Computed values

ordered Rb0.5K0.5SbS2 (C2)
functional: hybrid DFT (HSE06)
calculated bandgap: 2.33 eV

Ca2Y2In3 (R-3m)
functional: DFT (r2SCAN)
plasma frequency: 2.51 eV
r.m.s. Fermi speed: 3.17 ×10⁵ m/s
ρ_0 × λ: 27.8 ×10⁻¹⁶ Ω m²
lowest free-carrier plasma energy: 2.38 eV
ω_p,max: 2.56 eV
resistivity–mean free path product along the best axis: 26.2 ×10⁻¹⁶ Ω m²